aluminum nitride (AlN), Va_N-C_N pair, in the most stable geometry along its diffusion pathway
functional: HSE
remark: a rival form or path lies close; not checked against measurements
lowest principal value of the elastic dipole tensor for q = +2, EF = E_VBM (positive = expansive): 10.7 eV
middle eigenvalue of the elastic dipole tensor, charge state +2, EF at the valence band maximum (positive for lattice expansion): 11.1 eV
P_max(q = +2, EF = E_VBM), largest eigenvalue of the elastic dipole tensor (positive = expansion): 22.6 eV

c-BN, N_i defect, lowest-energy configuration for each charge state
functional: HSE
remark: not checked against measurements
lowest principal value of the elastic dipole tensor for q = -1, EF = E_VBM (positive = expansive): 18.1 eV
middle eigenvalue of the elastic dipole tensor, charge state -1, EF at the valence band maximum (positive for lattice expansion): 18.1 eV
P_max(q = -1, EF = E_VBM), largest eigenvalue of the elastic dipole tensor (positive = expansion): 49.9 eV

wurtzite BeO, H_i-F_O pair, lowest-energy configuration for each charge state
functional: DD-r2SCAN
remark: not checked against measurements
lowest principal value of the elastic dipole tensor for q = -2, EF = E_VBM (positive = expansive): 16.8 eV
middle eigenvalue of the elastic dipole tensor, charge state -2, EF at the valence band maximum (positive for lattice expansion): 18.8 eV
P_max(q = -2, EF = E_VBM), largest eigenvalue of the elastic dipole tensor (positive = expansion): 32.1 eV

alpha-quartz SiO2 in P3_221, no. 154, P_O defect, lowest-energy configuration for each charge state
functional: HSE
remark: not checked against measurements
lowest principal value of the elastic dipole tensor for q = -1, EF = E_VBM (positive = expansive): 0.4 eV
middle eigenvalue of the elastic dipole tensor, charge state -1, EF at the valence band maximum (positive for lattice expansion): 5.1 eV
P_max(q = -1, EF = E_VBM), largest eigenvalue of the elastic dipole tensor (positive = expansion): 11.6 eV

monoclinic HfO2, Li_i-C_O pair, lowest-energy configuration for each charge state
functional: r²SCAN
remark: the supercell may bias an open shell's anisotropy; not checked against measurements
lowest principal value of the force dipole tensor at defect charge q = 0 (positive when it dilates the crystal): 3.8 eV
median of the three elastic dipole tensor eigenvalues for the defect with charge 0 (positive when the crystal tends to expand): 6.4 eV
P1 in the 0 charge state (elastic dipole principal values ordered P1 ≥ P2 ≥ P3, positive for dilatation of the crystal): 15.6 eV

4H-SiC in P63mc, B on C's site next to interstitial O, in its lowest form at each charge
functional: r²SCAN
remark: not checked against measurements
lowest principal value of the elastic dipole tensor for q = +2, EF = E_VBM (positive = expansive): 5.5 eV
middle eigenvalue of the elastic dipole tensor, charge state +2, EF at the valence band maximum (positive for lattice expansion): 16.5 eV
P_max(q = +2, EF = E_VBM), largest eigenvalue of the elastic dipole tensor (positive = expansion): 29.4 eV

corundum (Al2O3), Al_i defect, lowest-energy configuration for each charge state
functional: r²SCAN
remark: not checked against measurements
lowest principal value of the elastic dipole tensor for q = +3, EF = E_VBM (positive = expansive): 5.6 eV
middle eigenvalue of the elastic dipole tensor, charge state +3, EF at the valence band maximum (positive for lattice expansion): 5.6 eV
P_max(q = +3, EF = E_VBM), largest eigenvalue of the elastic dipole tensor (positive = expansion): 50.1 eV

hexagonal La2O3 in P-3m1, no. 164, Zr_La defect, lowest-energy configuration for each charge state
functional: r²SCAN
remark: not checked against measurements
lowest principal value of the elastic dipole tensor for q = -1, EF = E_VBM (positive = expansive): -5.2 eV
middle eigenvalue of the elastic dipole tensor, charge state -1, EF at the valence band maximum (positive for lattice expansion): -0.6 eV
P_max(q = -1, EF = E_VBM), largest eigenvalue of the elastic dipole tensor (positive = expansion): 1.7 eV

diamond cubic Si in Fd-3m, In on Si's site next to interstitial F, in its lowest form at each charge
functional: HSE
lowest principal value of the force dipole tensor at defect charge q = 0 (positive when it dilates the crystal): 10.9 eV
median of the three elastic dipole tensor eigenvalues for the defect with charge 0 (positive when the crystal tends to expand): 12.1 eV
P1 in the 0 charge state (elastic dipole principal values ordered P1 ≥ P2 ≥ P3, positive for dilatation of the crystal): 20.3 eV

bixbyite In2O3 in Ia-3, interstitial F next to interstitial H, in its lowest form at each charge
functional: DD-r2SCAN
remark: the supercell may bias an open shell's anisotropy; not checked against measurements
lowest principal value of the elastic dipole tensor for q = +1, EF = E_VBM (positive = expansive): 6.8 eV
middle eigenvalue of the elastic dipole tensor, charge state +1, EF at the valence band maximum (positive for lattice expansion): 14.4 eV
P_max(q = +1, EF = E_VBM), largest eigenvalue of the elastic dipole tensor (positive = expansion): 16.5 eV

orthorhombic Si2N2O in Cmc2_1, no. 36, B_Si defect, lowest-energy configuration for each charge state
functional: DD-r2SCAN
remark: not checked against measurements
lowest principal value of the elastic dipole tensor for q = -1, EF = E_VBM (positive = expansive): -6.9 eV
middle eigenvalue of the elastic dipole tensor, charge state -1, EF at the valence band maximum (positive for lattice expansion): -5.7 eV
P_max(q = -1, EF = E_VBM), largest eigenvalue of the elastic dipole tensor (positive = expansion): -5.0 eV

hafnon (HfSiO4), Zn_Hf defect, lowest-energy configuration for each charge state
functional: HSE
remark: not checked against measurements
lowest principal value of the elastic dipole tensor for q = -2, EF = E_VBM (positive = expansive): 2.3 eV
middle eigenvalue of the elastic dipole tensor, charge state -2, EF at the valence band maximum (positive for lattice expansion): 2.3 eV
P_max(q = -2, EF = E_VBM), largest eigenvalue of the elastic dipole tensor (positive = expansion): 9.9 eV

monoclinic Ga2O3, Li_Ga-Cl_O pair, lowest-energy configuration for each charge state
functional: HSE
remark: the supercell may bias an open shell's anisotropy; not checked against measurements
lowest principal value of the force dipole tensor at defect charge q = 0 (positive when it dilates the crystal): 9.2 eV
median of the three elastic dipole tensor eigenvalues for the defect with charge 0 (positive when the crystal tends to expand): 10.5 eV
P1 in the 0 charge state (elastic dipole principal values ordered P1 ≥ P2 ≥ P3, positive for dilatation of the crystal): 11.3 eV

Mo, Va_Mo-Ta_Mo pair, in the most stable geometry along its diffusion pathway
functional: RPBE
remark: a rival form or path lies close; the same calculation in PBEsol missed its lab check
lowest eigenvalue of the elastic dipole tensor (positive for lattice expansion): -5.3 eV
middle principal value of the elastic dipole tensor Pij (positive = expands the crystal): -5.3 eV
largest principal value of the elastic dipole tensor (positive for lattice expansion): -5.1 eV

bixbyite Sc2O3, Al_Sc defect, lowest-energy configuration for each charge state
functional: r²SCAN
remark: not checked against measurements
lowest principal value of the force dipole tensor at defect charge q = 0 (positive when it dilates the crystal): -9.9 eV
median of the three elastic dipole tensor eigenvalues for the defect with charge 0 (positive when the crystal tends to expand): -9.9 eV
P1 in the 0 charge state (elastic dipole principal values ordered P1 ≥ P2 ≥ P3, positive for dilatation of the crystal): -8.7 eV

zincblende SiGe in F-43m, no. 216, Sb_Si-B_Si pair, alloy with ordered site occupancies, energetically preferred defect structure taken separately for each charge
functional: HSE
remark: not checked against measurements
lowest principal value of the force dipole tensor at defect charge q = 0 (positive when it dilates the crystal): -2.9 eV
median of the three elastic dipole tensor eigenvalues for the defect with charge 0 (positive when the crystal tends to expand): -2.8 eV
P1 in the 0 charge state (elastic dipole principal values ordered P1 ≥ P2 ≥ P3, positive for dilatation of the crystal): -2.1 eV

monoclinic hafnium zirconium oxide (HfZrO4) in Pc, no. 7, Ti_Hf defect, alloy with ordered site occupancies, energetically preferred defect structure taken separately for each charge
functional: HSE
remark: the supercell may bias an open shell's anisotropy; not checked against measurements
lowest principal value of the elastic dipole tensor for q = -1, EF = E_VBM (positive = expansive): -3.3 eV
middle eigenvalue of the elastic dipole tensor, charge state -1, EF at the valence band maximum (positive for lattice expansion): 0.2 eV
P_max(q = -1, EF = E_VBM), largest eigenvalue of the elastic dipole tensor (positive = expansion): 0.4 eV

orthorhombic NiSi in Pnma, no. 62, Va_Si-B_Si pair, in the most stable geometry along its diffusion pathway
functional: r²SCAN
remark: a rival form or path lies close; not checked against measurements
lowest eigenvalue of the elastic dipole tensor (positive for lattice expansion): -18.4 eV
middle principal value of the elastic dipole tensor Pij (positive = expands the crystal): -13.2 eV
largest principal value of the elastic dipole tensor (positive for lattice expansion): -6.1 eV

beta-Si3N4, P_Si-O_N pair, lowest-energy configuration for each charge state
functional: HSE
remark: not checked against measurements
lowest principal value of the elastic dipole tensor for q = -2, EF = E_VBM (positive = expansive): 5.0 eV
middle eigenvalue of the elastic dipole tensor, charge state -2, EF at the valence band maximum (positive for lattice expansion): 7.7 eV
P_max(q = -2, EF = E_VBM), largest eigenvalue of the elastic dipole tensor (positive = expansion): 13.2 eV

gallium arsenide (GaAs), Mn_Ga defect, lowest-energy configuration for each charge state
functional: HSE
lowest principal value of the force dipole tensor at defect charge q = 0 (positive when it dilates the crystal): -2.5 eV
median of the three elastic dipole tensor eigenvalues for the defect with charge 0 (positive when the crystal tends to expand): 4.1 eV
P1 in the 0 charge state (elastic dipole principal values ordered P1 ≥ P2 ≥ P3, positive for dilatation of the crystal): 4.1 eV

wurtzite GaN in P63mc, Mg on Ga's site, in its lowest form at each charge
functional: HSE
remark: unreliable, as a carrier is only weakly bound; not checked against measurements
lowest principal value of the force dipole tensor at defect charge q = 0 (positive when it dilates the crystal): 0.4 eV
median of the three elastic dipole tensor eigenvalues for the defect with charge 0 (positive when the crystal tends to expand): 4.8 eV
P1 in the 0 charge state (elastic dipole principal values ordered P1 ≥ P2 ≥ P3, positive for dilatation of the crystal): 5.7 eV

monoclinic indium gallium zinc oxide (InGaZnO4) in P2/m, no. 10, N_i defect, cations ordered, energetically most favourable configuration at each charge
functional: HSE
remark: the supercell may bias an open shell's anisotropy; not checked against measurements
lowest principal value of the force dipole tensor at defect charge q = 0 (positive when it dilates the crystal): 8.2 eV
median of the three elastic dipole tensor eigenvalues for the defect with charge 0 (positive when the crystal tends to expand): 8.7 eV
P1 in the 0 charge state (elastic dipole principal values ordered P1 ≥ P2 ≥ P3, positive for dilatation of the crystal): 20.1 eV

sphalerite (ZnS), N_S defect, lowest-energy configuration for each charge state
functional: DD-r2SCAN
remark: not checked against measurements
lowest principal value of the force dipole tensor at defect charge q = 0 (positive when it dilates the crystal): -5.0 eV
median of the three elastic dipole tensor eigenvalues for the defect with charge 0 (positive when the crystal tends to expand): -5.0 eV
P1 in the 0 charge state (elastic dipole principal values ordered P1 ≥ P2 ≥ P3, positive for dilatation of the crystal): -2.9 eV

gallium phosphide (GaP), Cu_Ga defect, lowest-energy configuration for each charge state
functional: HSE
remark: not checked against measurements
lowest principal value of the force dipole tensor at defect charge q = 0 (positive when it dilates the crystal): -5.0 eV
median of the three elastic dipole tensor eigenvalues for the defect with charge 0 (positive when the crystal tends to expand): -4.2 eV
P1 in the 0 charge state (elastic dipole principal values ordered P1 ≥ P2 ≥ P3, positive for dilatation of the crystal): 1.8 eV